DFT results

amorphous InGaZnO4 of low density (5.53 g/cm³), O atom (bonded to 2 In and 1 Zn; 3.10 Å from the defect) at an O vacancy holding two H (charge 0; as two H on metals; the missing O was bonded to 3 In and 1 Ga; nearest metals Ga at 1.9 Å, In at 2.3 Å, In at 2.4 Å, In at 2.8 Å and In at 3.6 Å)
functional: HSE06 on r2SCAN geometries
remark: such values missed their lab check; a learned potential made the glass; includes a lasting rearrangement of the glass
oxygen-17 quadrupolar coupling C_Q: 4.38 MHz

amorphous In-Ga-Zn oxide (In:Ga:Zn = 2:1:3), O atom (bonded to 2 In and 2 Zn at 2.13 to 2.25 Å), defect-free, quenched sample 2
functional: LAK on r2SCAN geometries
remark: such values missed their lab check; a learned potential made the glass
oxygen-17 quadrupolar coupling C_Q: 2.85 MHz

amorphous Ga-Zn oxide (Ga:Zn = 2:1), O atom (bonded to 2 Ga and 1 Zn; 2.81 Å from the defect) at an O vacancy holding one H (charge -1; as H on metal; the missing O was bonded to 3 Ga; nearest metals Ga at 1.8 Å, Ga at 2.4 Å, Ga at 2.5 Å, Ga at 2.6 Å and Zn at 3.0 Å)
functional: LAK on r2SCAN geometries
remark: such values missed their lab check; a learned potential made the glass; metals trap two of the electrons, and in HSE06 such forms are almost never as stable as charge +1
oxygen-17 quadrupolar coupling C_Q: 4.98 MHz

a-InGaZnO (In:Ga:Zn = 1:3:2), O atom (bonded to 2 Ga and 2 Zn; 3.55 Å from the defect) at an O vacancy holding one H (charge -1; as H on metal; the missing O was bonded to 2 In and 1 Ga; nearest metals Ga at 1.8 Å, In at 1.8 Å, In at 2.0 Å, Ga at 3.2 Å and Ga at 3.2 Å)
functional: LAK on r2SCAN geometries
remark: such values missed their lab check; a learned potential made the glass; it may ionize in a larger cell; metals trap two of the electrons, and in HSE06 such forms are almost never as stable as charge +1
oxygen-17 quadrupolar coupling C_Q: -1.95 MHz

a-InGaZnO (In:Ga:Zn = 2:1:1), O atom (bonded to 2 In and 1 Ga at 1.86 to 2.18 Å), no defects, quench #6
functional: HSE06 on r2SCAN geometries
remark: such values missed their lab check; a learned potential made the glass
oxygen-17 quadrupolar coupling C_Q: 5.24 MHz

a-InGaZnO (In:Ga:Zn = 1:4:1), O atom (bonded to 2 Ga and 1 Zn; 3.57 Å from the defect) at interstitial H (charge -1; as a hydroxyl; nearest metals Ga at 2.4 Å, Ga at 2.4 Å, Ga at 2.4 Å, Ga at 2.5 Å and Ga at 2.8 Å)
functional: r2SCAN meta-GGA
remark: such values missed their lab check; a learned potential made the glass; it may ionize in a larger cell; metals trap two of the electrons, and in HSE06 such forms are almost never as stable as charge +1
oxygen-17 quadrupolar coupling C_Q: 4.85 MHz
ηQ: 0.09

amorphous In-Ga oxide (In:Ga = 1:2), O atom (bonded to 2 In and 1 Ga at 1.81 to 2.06 Å), defect-free, quenched sample 2
functional: HSE06 on r2SCAN geometries
remark: such values missed their lab check; a learned potential made the glass
oxygen-17 quadrupolar coupling C_Q: 5.44 MHz

a-InGaZnO (In:Ga:Zn = 2:1:2), O atom (bonded to 3 In and 1 Ga at 1.92 to 2.45 Å), no defects, quench #1
functional: r2SCAN meta-GGA
remark: such values missed their lab check; a learned potential made the glass
oxygen-17 quadrupolar coupling C_Q: 3.15 MHz
ηQ: 0.40